First-principles data

| crystal | space group | method | result | expt. |
|---|---|---|---|---|
| tetragonal CuHg2AlSe4 | I-4 | r²SCAN | density 6.66 g/cm³; energy above competing phases 1 meV/atom; cohesive energy 2.82 eV/atom | - |
| orthorhombic Pt4Ge | Cmmm | r²SCAN | density 17.60 g/cm³; energy above competing phases 17 meV/atom; cohesive energy 5.56 eV/atom; states at Fermi level 0.47 per eV per atom | - |
| triclinic SrSi2O5 | P-1 | r2SCAN+rVV10 | density 4.23 g/cm³; energy above competing phases 62 meV/atom; cohesive energy 6.38 eV/atom | - |
| tetragonal Cd2TeSe | P-4m2 | r²SCAN | density 5.62 g/cm³; energy above competing phases 15 meV/atom; cohesive energy 2.39 eV/atom | - |
| monoclinic CuMnO2 | C2/m | r2SCAN+U+rVV10 | density 5.46 g/cm³; energy above competing phases -27 meV/atom | density = 5.3 g/cm³ (crednerite) |
| monoclinic Ca2Ga2GeO7 | P21 | r2SCAN+rVV10 | density 4.21 g/cm³; energy above competing phases 39 meV/atom; cohesive energy 5.41 eV/atom | - |
| tetragonal FeCo14Ge | P4/mmm | r²SCAN | density 8.95 g/cm³; energy above competing phases 67 meV/atom; cohesive energy 4.65 eV/atom; states at Fermi level 0.67 per eV per atom | - |
| triclinic Ga24RuB7N32 | P1 | r²SCAN | density 5.81 g/cm³; energy above competing phases 254 meV/atom; cohesive energy 4.77 eV/atom | - |
| monoclinic LaY7O12 | C2/c | r2SCAN+rVV10 | density 5.20 g/cm³; energy above competing phases 15 meV/atom; cohesive energy 7.32 eV/atom | - |
| GeAs2 | Pbam | r2SCAN+D4 | density 5.09 g/cm³; energy above competing phases -23 meV/atom | - |
| trigonal KLa12Ag3Ge4S28 | P3 | r2SCANh | density 4.76 g/cm³; energy above competing phases 43 meV/atom | - |
| brannerite-type CdV2O6 | C2/m | r²SCAN | density 4.80 g/cm³; energy above competing phases -12 meV/atom; cohesive energy 5.35 eV/atom | density = 4280 kg/m³ |